Simulation summary

At the B2GP-PLYP-D3(BJ)//ωB97X-D3(BJ) level, the gas-phase dissociative ionization e⁻ + C5Me5H → C9H13⁺ (SMILES CC1=C(C)C(C)=C(C)[CH]1) + CH3 + 2 e⁻ (parent molecule: pentamethylcyclopentadiene) (remark: this method's mean absolute error is over its lab check's limit; a ground state's spin is unsure) shows a thermodynamic energy threshold E_thr at 0 K of 9.85 eV.
At the r2SCAN-D4//ωB97X-D3(BJ) level, the gas-phase dissociative electron attachment e⁻ + Cr(CO)5 → Cr(CO)4⁻ + CO (remark: not checked against measurements) shows a thermodynamic energy threshold E_thr at 0 K of -0.15 eV.
According to CCSD(T)//ωB97X-D3(BJ), the formation of the Ru(CO)3⁺/I⁻ ion pair in electron collisions with free RuI(CO)3 molecules (remark: not checked against measurements) has a thermodynamic energy threshold E_thr at 0 K of 7.00 eV.
At the r2SCAN-D4//ωB97X-D3(BJ) level, the gas-phase ion-pair formation e⁻ + RhCp(CNMe) → Rh(CNMe)⁺ + Cp⁻ + e⁻ (CNMe: methyl isocyanide) (remark: not checked against measurements; a ground state's spin is unsure) shows a thermodynamic energy threshold E_thr at 0 K of 8.04 eV.
At the CCSD(T)//ωB97X-D3(BJ) level, the NF2⁻ + Br dissociation channel of electron attachment to an isolated NF2Br molecule (remark: not checked against measurements) shows a thermodynamic energy threshold E_thr at 0 K of -0.07 eV.
At the B2GP-PLYP-D3(BJ)//ωB97X-D3(BJ) level, the gas-phase dissociative electron attachment e⁻ + GeH2(NMe2)2 → GeH2(NMe2)⁻ + NMe2 (remark: not checked against measurements) shows a thermodynamic energy threshold E_thr at 0 K of 1.59 eV.
According to r2SCAN-D4//ωB97X-D3(BJ), the gas-phase dissociative electron attachment e⁻ + Hf(NH2)(NMe2)2 → Hf(NMe2)2⁻ + NH2 (remark: not checked against measurements) has a thermodynamic energy threshold E_thr at 0 K of 4.27 eV.
At the PBE0-D3(BJ)//ωB97X-D3(BJ) level, the gas-phase ion-pair formation e⁻ + GeCpMe3 → GeMe3⁺ + Cp⁻ + e⁻ (remark: not checked against measurements) shows a thermodynamic energy threshold E_thr at 0 K of 7.23 eV.
At the PBE0-D3(BJ)//ωB97X-D3(BJ) level, the gas-phase ion-pair formation e⁻ + GeH3Ph → GeH2Ph⁺ + H⁻ + e⁻ (remark: not checked against measurements) shows a thermodynamic energy threshold E_thr at 0 K of 9.57 eV.
According to B2GP-PLYP-D3(BJ)//ωB97X-D3(BJ), the gas-phase dissociative electron attachment e⁻ + Si(CF3)F → SiF + CF3⁻ (remark: not checked against measurements) has a thermodynamic energy threshold E_thr at 0 K of 1.26 eV.
At the CCSD(T)//ωB97X-D3(BJ) level, the gas-phase dissociative electron attachment e⁻ + InMe2(NMe2) → InMe2 + NMe2⁻ (remark: not checked against measurements) shows a thermodynamic energy threshold E_thr at 0 K of 2.29 eV.
According to B2GP-PLYP-D3(BJ)//ωB97X-D3(BJ), the gas-phase dissociative ionization e⁻ + AlH2Et → AlHEt + H⁺ + 2 e⁻ (remark: not checked against measurements) has a thermodynamic energy threshold E_thr at 0 K of 17.09 eV.